Computed values

compound; case; method; remark; areal density of contacts from the film's O to the electrode's Ti [per nm²]; shortest length of contacts from the film's O to the electrode's Ti [Å]; mean length of contacts from the film's O to the electrode's Ti [Å]; areal density of contacts from the film's N to the electrode's Ti [per nm²]; shortest length of contacts from the film's N to the electrode's Ti [Å]; mean length of contacts from the film's N to the electrode's Ti [Å]
zero-bias junction of FE Hf0.5Zr0.5O2(001) (Pca2_1) with Ti-terminated TiN(111) on both sides; 8 cation planes thick, ordered alloy, rock-salt TiN strained to fit the film, abrupt single-domain model, polarization counted from cubic fluorite, with 1/2 N added for each outermost cation at its top interface, polarized away from the top interface, at the interface that the polarization points away from; r²SCAN+rVV10; "not checked against measurements; the film became distorted at an interface"; 22.7; 2.07; 2.14; 11.4; 2.08; 2.14